Ba4SeTe3 (#47) by HSE06 → theoretical largest E_g near the Fermi energy 2.370 eV, theoretical gap between the highest occupied and lowest unoccupied levels 2.370 eV
CdZn3S3Se (#28), point defect V_Zn⁰ (next to 3 S and 1 Se), periodic cell with 32 atoms by HSE12s (remark: doubtful: the moment doesn't fit the electron count, so bands are partly filled on this k-mesh) → theoretical largest E_g near the Fermi energy 2.259 eV, theoretical gap between the highest occupied and lowest unoccupied levels 0.000 eV, cell spin magnetic moment 1.262 μ_B, largest atomic spin magnetic moment 0.347 μ_B